Simulation summary

1. rhombohedral Co3InSnS2 (No. 166): r2SCAN+rVV10 formation energy -0.4 eV per atom